(Mg_Ga + H) near the a-SiO2/a-InGaZnO4 interface (model 2), depth in a-InGaZnO4 = 3.9 Å, relative to interface 1 | hybrid DFT (HSE06) (remark: one site in one model; a metastable level; the glass itself may hold the carrier; this method missed its lab check) | defect level (+1/0) above EV of a-InGaZnO4 0.46 eV
H interstitial near the amorphous Al2O3/amorphous InGaZnO4 interface, 5.2 Å inside a-Al2O3 from interface 2, coordinated by 1 O (q = +1) or 1 Al (q = -1) | HISS (remark: one site in one model; a metastable level in HSE06; the same calculation in HSE06 missed its lab check) | defect level (0/-1) above EV of a-InGaZnO4 2.46 eV